Computed values

Task: estimate the DFT (r2SCAN) result for Au2InAl2 in P63/mmc.
Answer: electrons per atom (filled shells, Au 5d) 9.5, band centre from the Fermi level (filled shells, Au 5d) -5.73 eV, electrons per atom (filled shells, In 5s) 1.3, band centre from the Fermi level (filled shells, In 5s) -5.42 eV, electrons per atom (filled shells, In 5p) 2.2 and band centre from the Fermi level (filled shells, In 5p) -3.34 eV

Task: estimate the DFT (r2SCAN) result for PtAuSb4 in P21/c.
Answer: electrons per atom (filled shells, Sb 5p) 3.3 and band centre from the Fermi level (filled shells, Sb 5p) -3.57 eV

Task: estimate the DFT (r2SCAN) result for HfRuTe in F-43m.
Answer: electrons per atom (filled shells, Te 5p) 4.1 and band centre from the valence band top (filled shells, Te 5p) -4.69 eV

Q: What does DFT (r2SCAN) give for Mg2ScPN4 in Pmn21?
A: The electrons per atom (filled shells, Sc 3d) is 1.4, the band centre from the valence band top (filled shells, Sc 3d) is -2.34 eV, the electrons per atom (filled shells, P 3p) is 1.2, the band centre from the valence band top (filled shells, P 3p) is -4.79 eV, the electrons per atom (filled shells, N 2p) is 4.6 and the band centre from the valence band top (filled shells, N 2p) is -2.36 eV.

Q: What does DFT (r2SCAN) give for Ni7GaP2 in I4/mmm?
A: The electrons per atom (filled shells, P 3p) is 3.9 and the band centre from the Fermi level (filled shells, P 3p) is -5.86 eV.

Q: What does DFT (r2SCAN) give for VRuIr in Cmcm?
A: The electrons per atom (filled shells, V 3d) is 3.9, the band centre from the Fermi level (filled shells, V 3d) is -1.95 eV, the electrons per atom (filled shells, Ru 4d) is 7.2, the band centre from the Fermi level (filled shells, Ru 4d) is -3.02 eV, the electrons per atom (filled shells, Ir 5d) is 7.9 and the band centre from the Fermi level (filled shells, Ir 5d) is -3.66 eV.

Task: estimate the r²SCAN+U result for TlCo3O6 in C2/m.
Answer: electrons per atom (filled shells, Tl 6s) 0.9, band centre from the valence band top (filled shells, Tl 6s) -5.00 eV, electrons per atom (filled shells, Tl 6p) 0.6, band centre from the valence band top (filled shells, Tl 6p) -4.02 eV, electrons per atom (filled shells, Co 3d) 7.2 and band centre from the valence band top (filled shells, Co 3d) -1.92 eV

Q: What does DFT (r2SCAN) give for ScCo6Ga5 in Cmmm?
A: The electrons per atom (filled shells, Ga 4p) is 2.4 and the band centre from the Fermi level (filled shells, Ga 4p) is -4.11 eV.

Q: What does DFT (r2SCAN) give for Hf2Pt3Au in P4mm?
A: The electrons per atom (filled shells, Hf 5d) is 2.9, the band centre from the Fermi level (filled shells, Hf 5d) is -3.08 eV, the electrons per atom (filled shells, Pt 5d) is 9.0, the band centre from the Fermi level (filled shells, Pt 5d) is -3.21 eV, the electrons per atom (filled shells, Au 5d) is 9.5 and the band centre from the Fermi level (filled shells, Au 5d) is -5.01 eV.

Task: estimate the DFT (r2SCAN) result for La12MgCo6 in Im-3.
Answer: electrons per atom (filled shells, La 5d) 2.3, band centre from the Fermi level (filled shells, La 5d) -1.43 eV, electrons per atom (filled shells, La 4f) 0.2, band centre from the Fermi level (filled shells, La 4f) -1.16 eV, electrons per atom (filled shells, Co 3d) 7.9 and band centre from the Fermi level (filled shells, Co 3d) -1.72 eV

Task: estimate the DFT (r2SCAN) result for ScRhSn4 in I4/mcm.
Answer: electrons per atom (filled shells, Sc 3d) 1.9, band centre from the Fermi level (filled shells, Sc 3d) -1.86 eV, electrons per atom (filled shells, Rh 4d) 8.5, band centre from the Fermi level (filled shells, Rh 4d) -2.52 eV, electrons per atom (filled shells, Sn 5s) 1.5 and band centre from the Fermi level (filled shells, Sn 5s) -7.21 eV

Q: What does r²SCAN+rVV10 give for TlCoUSe3 in Cmcm?
A: The electrons per atom (filled shells, U 5f) is 2.9, the band centre from the valence band top (filled shells, U 5f) is -0.60 eV, the electrons per atom (filled shells, Se 4p) is 4.5 and the band centre from the valence band top (filled shells, Se 4p) is -3.08 eV.

Task: estimate the DFT (r2SCAN) result for HoPtF7 in P21/c.
Answer: electrons per atom (filled shells, Ho 5d) 0.9, band centre from the valence band top (filled shells, Ho 5d) -4.05 eV, electrons per atom (filled shells, Pt 5d) 7.3, band centre from the valence band top (filled shells, Pt 5d) -3.23 eV, electrons per atom (filled shells, F 2p) 5.5 and band centre from the valence band top (filled shells, F 2p) -3.38 eV

Q: What does DFT (r2SCAN) give for Y2Rh3CuGa4 in P-4m2?
A: The electrons per atom (filled shells, Ga 4s) is 1.1, the band centre from the Fermi level (filled shells, Ga 4s) is -7.03 eV, the electrons per atom (filled shells, Ga 4p) is 2.2 and the band centre from the Fermi level (filled shells, Ga 4p) is -3.22 eV.

Q: What does DFT (r2SCAN) give for Pt6Zn3Ga in P21/m?
A: The electrons per atom (filled shells, Pt 5d) is 9.2, the band centre from the Fermi level (filled shells, Pt 5d) is -3.35 eV, the electrons per atom (filled shells, Zn 3d) is 10, the band centre from the Fermi level (filled shells, Zn 3d) is -7.33 eV, the electrons per atom (filled shells, Ga 4s) is 1.2 and the band centre from the Fermi level (filled shells, Ga 4s) is -7.47 eV.

Q: What does DFT (r2SCAN) give for Ti2NiAs in P21/m?
A: The electrons per atom (filled shells, Ti 3d) is 3.0, the band centre from the Fermi level (filled shells, Ti 3d) is -1.89 eV, the electrons per atom (filled shells, Ni 3d) is 8.8, the band centre from the Fermi level (filled shells, Ni 3d) is -2.58 eV, the electrons per atom (filled shells, As 4s) is 1.6 and the band centre from the Fermi level (filled shells, As 4s) is -12.33 eV.

Q: What does DFT (r2SCAN) give for Rh3S4 in Fd-3m?
A: The electrons per atom (filled shells, Rh 4d) is 7.9, the band centre from the Fermi level (filled shells, Rh 4d) is -2.98 eV, the electrons per atom (filled shells, S 3p) is 4.3 and the band centre from the Fermi level (filled shells, S 3p) is -4.63 eV.

Task: estimate the r²SCAN+rVV10 result for Cm2AsSe in R-3m.
Answer: electrons per atom (filled shells, Cm 6d) 2.1, electrons per atom (filled shells, Cm 5f) 7.1, band centre from the Fermi level (filled shells, Cm 5f) -4.03 eV, electrons per atom (filled shells, As 4s) 1.4, band centre from the Fermi level (filled shells, As 4s) -11.11 eV and electrons per atom (filled shells, As 4p) 3.7

Task: estimate the r²SCAN+rVV10 result for C12H12CoO6 in P21/c.
Answer: electrons per atom (filled shells, O 2p) 4.9 and band centre from the valence band top (filled shells, O 2p) -5.07 eV

Task: estimate the DFT (r2SCAN) result for Ca3Ni2Cu2As4 in P-3m1.
Answer: electrons per atom (filled shells, As 4p) 4.4 and band centre from the Fermi level (filled shells, As 4p) -3.32 eV

Q: What does DFT (r2SCAN) give for Sc4Mo2Sn3C3 in C2/c?
A: The electrons per atom (filled shells, Sc 3d) is 1.9, the band centre from the Fermi level (filled shells, Sc 3d) is -2.62 eV, the electrons per atom (filled shells, Mo 4d) is 5.1, the band centre from the Fermi level (filled shells, Mo 4d) is -3.00 eV, the electrons per atom (filled shells, Sn 5s) is 1.5 and the band centre from the Fermi level (filled shells, Sn 5s) is -7.61 eV.

Task: estimate the r²SCAN+U result for K2Co3V2O8(OH)2 in C2/m.
Answer: electrons per atom (filled shells, K 3p) 6.0, band centre from the valence band top (filled shells, K 3p) -12.15 eV, electrons per atom (filled shells, Co 3d) 7.2, band centre from the valence band top (filled shells, Co 3d) -2.44 eV, electrons per atom (filled shells, V 3d) 2.9 and band centre from the valence band top (filled shells, V 3d) -3.81 eV

Q: What does DFT (r2SCAN) give for ordered CaIn0.5Ga1.5Al2 in P-4m2?
A: The electrons per atom (filled shells, Ga 4p) is 2.6, the band centre from the Fermi level (filled shells, Ga 4p) is -3.31 eV, the electrons per atom (filled shells, Al 3p) is 2.2 and the band centre from the Fermi level (filled shells, Al 3p) is -3.77 eV.

Task: estimate the DFT (r2SCAN) result for InGa2Ge in R-3m.
Answer: electrons per atom (filled shells, Ga 4p) 1.9, band centre from the Fermi level (filled shells, Ga 4p) -3.83 eV, electrons per atom (filled shells, Ge 4s) 1.3, band centre from the Fermi level (filled shells, Ge 4s) -8.35 eV, electrons per atom (filled shells, Ge 4p) 2.7 and band centre from the Fermi level (filled shells, Ge 4p) -3.36 eV

Task: estimate the r²SCAN+U result for DyFeO3 orthoferrite.
Answer: electrons per atom (filled shells, Dy 5d) 1.2, band centre from the valence band top (filled shells, Dy 5d) -3.13 eV, electrons per atom (filled shells, Fe 3d) 5.7, band centre from the valence band top (filled shells, Fe 3d) -5.44 eV, electrons per atom (filled shells, O 2p) 5.0 and band centre from the valence band top (filled shells, O 2p) -2.51 eV

Q: What does r²SCAN+rVV10 give for Cs2Ac2HfSe6 in C2/m?
A: The electrons per atom (filled shells, Se 4p) is 4.7 and the band centre from the valence band top (filled shells, Se 4p) is -1.28 eV.

Task: estimate the DFT (r2SCAN) result for SrRh2SiAs in I4mm.
Answer: electrons per atom (filled shells, Rh 4d) 8.4, band centre from the Fermi level (filled shells, Rh 4d) -3.34 eV, electrons per atom (filled shells, Si 3p) 2.8, band centre from the Fermi level (filled shells, Si 3p) -3.99 eV, electrons per atom (filled shells, As 4s) 1.6 and band centre from the Fermi level (filled shells, As 4s) -12.07 eV

Q: What does r²SCAN+U give for V3BO6 in Pnma?
A: The electrons per atom (filled shells, V 3d) is 3.1, the band centre from the valence band top (filled shells, V 3d) is -2.58 eV, the electrons per atom (filled shells, B 2p) is 0.9, the band centre from the valence band top (filled shells, B 2p) is -7.57 eV, the electrons per atom (filled shells, O 2p) is 5.0 and the band centre from the valence band top (filled shells, O 2p) is -5.13 eV.

Q: What does DFT (r2SCAN) give for K4LiRh3O8 in R-3m?
A: The electrons per atom (filled shells, K 3p) is 5.9, the band centre from the valence band top (filled shells, K 3p) is -14.01 eV, the electrons per atom (filled shells, Rh 4d) is 7.1, the band centre from the valence band top (filled shells, Rh 4d) is -3.07 eV, the electrons per atom (filled shells, O 2p) is 5.0 and the band centre from the valence band top (filled shells, O 2p) is -3.72 eV.

Task: estimate the r²SCAN+rVV10 result for CsScIn2I6 in R3.
Answer: electrons per atom (filled shells, I 5p) 5.4 and band centre from the valence band top (filled shells, I 5p) -2.53 eV

Task: estimate the r²SCAN+rVV10 result for KLiSrCl4 in P21/m.
Answer: electrons per atom (filled shells, K 3p) 6.0, band centre from the valence band top (filled shells, K 3p) -11.37 eV, electrons per atom (filled shells, Cl 3p) 5.8 and band centre from the valence band top (filled shells, Cl 3p) -1.21 eV

Q: What does DFT (r2SCAN) give for Sc5ZrAl4 in P4/mmm?
A: The electrons per atom (filled shells, Sc 3d) is 1.9, the band centre from the Fermi level (filled shells, Sc 3d) is -1.64 eV, the electrons per atom (filled shells, Zr 4d) is 3.2, the band centre from the Fermi level (filled shells, Zr 4d) is -1.10 eV, the electrons per atom (filled shells, Al 3p) is 2.4 and the band centre from the Fermi level (filled shells, Al 3p) is -2.59 eV.